Computed values

PET-OMAD-S+D3(BJ) (machine-learned potential) predicts that Cu2GaAlSeS3 [P1, No. 1] has a shear modulus (Hill average) of 30.93 GPa, a Young's modulus (Hill average) of 83.08 GPa, a Poisson's ratio (Hill average) of 0.343, a longitudinal speed of sound in a polycrystal of 5.351 km/s, a transverse speed of sound in a polycrystal of 2.617 km/s and an elastic Debye temperature of 331.9 K.